First-principles data

When a W interstitial in 4H-silicon carbide in P6_3mc, No. 186 (4H structure, spin-1/2 center with net charge +1 and roughly trigonal (C_3v) symmetry) is calculated with r2SCAN on HSE06 geometries, the total spin population on the C atoms is 0.30 electrons, the total spin population on the Si atoms is 0.18 electrons and the total spin population on the W atoms is 0.52 electrons.